DFT results

With r²SCAN+rVV10, we obtain for CsCu2NbTe4 in Pna21 a calculated minimum vertical band gap in the presence of SOC of 1.26 eV. Calculations on K8As2Te in Immm with r²SCAN+rVV10 yield a calculated minimum vertical band gap in the presence of SOC of 0.91 eV. With r²SCAN, we obtain for Ac3WO6Cl3 in P63/m a calculated minimum vertical band gap in the presence of SOC of 3.58 eV. With r²SCAN, we obtain for RaBPO5 in P3221 a calculated minimum vertical band gap in the presence of SOC of 6.03 eV. Calculations on Na4PbGe2Se6 in C2 with r²SCAN+rVV10 yield a calculated minimum vertical band gap in the presence of SOC of 1.71 eV. Calculations on Rb4AuI2Br in P2/m with r²SCAN+rVV10 yield a calculated minimum vertical band gap in the presence of SOC of 3.58 eV. With r²SCAN, we obtain for Ti2Mn2CoIrSi2 in P-4m2 a calculated minimum vertical band gap in the presence of SOC of 0.24 eV. Calculations on NaLi2SbCl6 in R3 with r²SCAN yield a calculated minimum vertical band gap in the presence of SOC of 3.69 eV. With r²SCAN+rVV10, we obtain for Cs3Hg2Cl2F5 in I4/mmm a calculated minimum vertical band gap in the presence of SOC of 2.93 eV. Calculations on Mg2AuInSe4 in I-42m with r²SCAN+rVV10 yield a calculated minimum vertical band gap in the presence of SOC of 1.03 eV. With r²SCAN+rVV10, we obtain for CaN2I2 in C2/m a calculated minimum vertical band gap in the presence of SOC of 4.57 eV. Calculations on Li2PbMgCl6 in R3 with r²SCAN yield a calculated minimum vertical band gap in the presence of SOC of 3.94 eV. With r²SCAN, we obtain for CdGeTeO6 in P-31c a calculated minimum vertical band gap in the presence of SOC of 2.86 eV. Calculations on La5AuSe8 in I-4 with r²SCAN+rVV10 yield a calculated minimum vertical band gap in the presence of SOC of 1.55 eV. Calculations on Sr3BiO3Cl3 in Pnma with r²SCAN yield a calculated minimum vertical band gap in the presence of SOC of 4.32 eV. Calculations on MgHfO3 (magnesium hafnate) in Cmcm with r²SCAN yield a calculated minimum vertical band gap in the presence of SOC of 3.73 eV. Calculations on Tl4OBrF in P21/m with r²SCAN+rVV10 yield a calculated minimum vertical band gap in the presence of SOC of 2.11 eV. Calculations on LaPtSb in F-43m with r²SCAN+rVV10 yield a calculated minimum vertical band gap in the presence of SOC of 0.22 eV. With r²SCAN, we obtain for Li5PaS5 in C2/m a calculated minimum vertical band gap in the presence of SOC of 1.93 eV. With r²SCAN+rVV10, we obtain for La2OTe2 in Ibam a calculated minimum vertical band gap in the presence of SOC of 0.80 eV. With r²SCAN+rVV10, we obtain for Rb2MgHf2Se6 in C2/m a calculated minimum vertical band gap in the presence of SOC of 2.02 eV. Calculations on TlAg(BF4)2 in R-3 with r²SCAN yield a calculated minimum vertical band gap in the presence of SOC of 4.09 eV. Calculations on Na3Tl2I5 in R-3m with r²SCAN+rVV10 yield a calculated minimum vertical band gap in the presence of SOC of 2.94 eV. With r²SCAN, we obtain for KSr3BiO6 in R-3c a calculated minimum vertical band gap in the presence of SOC of 2.35 eV. With r²SCAN+rVV10, we obtain for Cs2K2HgSb2 in R-3m a calculated minimum vertical band gap in the presence of SOC of 1.00 eV. Calculations on Ba2YTaS6 in R-3m with r²SCAN+rVV10 yield a calculated minimum vertical band gap in the presence of SOC of 0.64 eV. With r²SCAN+rVV10, we obtain for KAuI6 in P-1 a calculated minimum vertical band gap in the presence of SOC of 1.01 eV. With r²SCAN, we obtain for AgBiOS in Pcca a calculated minimum vertical band gap in the presence of SOC of 1.68 eV. Calculations on NaRaRhF6 in P312 with r²SCAN yield a calculated minimum vertical band gap in the presence of SOC of 2.65 eV. Calculations on Ac2TiP2N6 in R-3m with r²SCAN yield a calculated minimum vertical band gap in the presence of SOC of 1.42 eV. With r²SCAN+rVV10, we obtain for Ca3Al2Sb4 in Pnnm a calculated minimum vertical band gap in the presence of SOC of 0.24 eV. Calculations on Ag8GeTe6 in P1 with r²SCAN+rVV10 yield a calculated minimum vertical band gap in the presence of SOC of 0.37 eV. As measured, Ag8GeTe6 (F-43m) has an optical gap of 0.47 eV (295 K, absorption edge).